DFT results

| Crystal | Space group | Case | Functional | Remark | ΔE_sub [eV] |
|---|---|---|---|---|---|
| BaCuGe3 | #107 | lanthanum-on-barium substitution (La_Ba), substituted fraction x = 1/5 | PBEsol+D3(BJ) | doubtful: it includes the strain energy of another functional's geometry | -0.3 |
| MgWRh6 | #123 | calcium-on-magnesium substitution (Ca_Mg), substituted fraction x = 1/4 | DFT-PBEsol | - | 0.8 |